Computed values

| formula | system | method | result |
|---|---|---|---|
| α-cristobalite SiO2(101) surface with 2.4 trimethylsiloxy groups/nm² and 2.4 OH/nm² | etch step (*O)Si(CH3)3 + H2O(g) → (*O)Si(CH3)2(OH) + CH4(g) (H2O replacing CH3), 1.63 nm² supercell | r²SCAN+rVV10 | Si-O distance at the transition state (a bond that the reaction forms) 1.82 Å; C-H distance at the transition state (a bond that the reaction forms) 1.55 Å; O-H distance at the transition state (a bond that the reaction breaks) 1.10 Å; Si-C distance at the transition state (a bond that the reaction breaks) 2.22 Å; lower bound on the transition state's imaginary frequency 1019 cm-1 |
| H-covered Si(111) with one adatom bound to each topmost Si | etch step (*Si)SiHF2 + H2O(g) → *SiH + SiHF2(OH)(g) (H2O breaking the last Si-Si back bond), cell area 1.15 nm² | r²SCAN+rVV10 | Si-O distance at the transition state (a bond that the reaction forms) 1.77 Å; Si-H distance at the transition state (a bond that the reaction forms) 2.03 Å; O-H distance at the transition state (a bond that the reaction breaks) 1.08 Å; Si-Si distance at the transition state (a bond that the reaction breaks) 2.94 Å; lower bound on the transition state's imaginary frequency 532 cm-1 |
| β-Si3N4(0001) with 6.0 NH2 and 6.0 NH per nm² | etch step (*N)2(*NH)Si(CH3) + H2O(g) → (*N)2Si(CH3)(OH)···*NH2 (H2O adding across the Si-N back bond (to *NH)), 1.50 nm² cell | r²SCAN+rVV10 | Si-O distance at the transition state (a bond that the reaction forms) 2.06 Å; N-H distance at the transition state (a bond that the reaction forms) 1.17 Å; O-H distance at the transition state (a bond that the reaction breaks) 1.27 Å; lower bound on the transition state's imaginary frequency 720 cm-1 |